Calculated properties

| formula | symmetry | functional | formation energy [eV per atom] |
|---|---|---|---|
| Pt2HfS2Se4 | Cm, monoclinic | PET-OMat-S+D3(BJ) (machine-learned potential) | -0.7 |